* Al3InGd (space group I4mm): DFT (PBEsol) (remark: not the ground state) density 5.548 g/cm³, mean distance to the nearest neighbour 2.730 Å, lattice constant a 4.217 Å, lattice constant c 11.89 Å, mean distance from the In site to its 5 nearest neighbours 2.730 Å
* CuAu-ordered InGaP2 (space group P-4m2), 1 + 1 superlattice: r2SCAN meta-GGA density 4.469 g/cm³, mean distance to the nearest neighbour 2.426 Å, lattice constant a 4.003 Å, lattice constant c 5.716 Å, mean distance from In to its 4 nearest neighbours 2.532 Å, mean distance from Ga to its 4 nearest neighbours 2.391 Å